Simulation summary

At the HSE06 level, P_As (site 3 of 3) in Al6As5Sb (P-4m2) (on 1 of 20 sublattice sites) shows a calculated widest gap in the density of states around E_F of 1.695 eV and a calculated energy separation between the highest filled and lowest empty states of 1.695 eV.